r²SCAN+rVV10 gives trigonal MgBaO2 in P3_121 a volume of 17 Å³ per atom.